Calculated properties

At the PBEsol level, the β-GaAlO3(100) surface (17.7 Å film) shows a VBM depth below vacuum of 6.92 eV.
At the PBE level, substitutional Ag on the Pt site in CoPtSi2 in Pmn2_1 (1 in 8) shows a density of electronic states g(E) within roughly 0.4 eV on either side of the Fermi level of 0.268 states/eV per atom.